Computed values

DD-r2SCAN run on monoclinic HfO2 (space group P21/c), vacancy of Hf, net spin 0 μB at charge 0 and 1 μB at charge -1 finished: mass-weighted lattice relaxation ΔQ between the 0 and -1 charge states = 5.40 amu^½ Å, largest atomic displacement between the 0 and -1 charge states = 0.80 Å
HSE run on wurtzite gallium nitride (space group P6_3mc), N_Ga, spin-polarized, total moment 0 μB at charge state +2 and 1 μB at charge state +1, not the lowest-energy structure but a metastable one at charge state +1 finished: mass-weighted lattice relaxation ΔQ between the +2 and +1 charge states = 3.58 amu^½ Å, largest atomic displacement between the +2 and +1 charge states = 0.34 Å
r²SCAN run on beta-silicon nitride (space group P6_3/m), Ag_Si, overall spin moment 2 μB when the defect charge is -1, 1 μB when it is -2 finished: mass-weighted lattice relaxation ΔQ between the -1 and -2 charge states = 1.36 amu^½ Å, largest atomic displacement between the -1 and -2 charge states = 0.11 Å
DD-r2SCAN run on α-quartz silica (space group P3_221), Cr_Si, overall spin moment 2 μB when the defect charge is 0, 3 μB when it is -1 finished: mass-weighted lattice relaxation ΔQ between the 0 and -1 charge states = 4.11 amu^½ Å, largest atomic displacement between the 0 and -1 charge states = 0.35 Å
HISS run on 4H-silicon carbide, Ti_i, overall spin moment 3 μB when the defect charge is +1, 2 μB when it is 0 (remark: the spin is unsure) finished: mass-weighted lattice relaxation ΔQ between the +1 and 0 charge states = 0.79 amu^½ Å, largest atomic displacement between the +1 and 0 charge states = 0.07 Å
HISS run on silicon-I, V_Si–In_Si pair, overall spin moment 2 μB when the defect charge is -1, 1 μB when it is -2 (remark: it has rearranged away from the named sites; the spin is unsure) finished: mass-weighted lattice relaxation ΔQ between the -1 and -2 charge states = 2.19 amu^½ Å, largest atomic displacement between the -1 and -2 charge states = 0.18 Å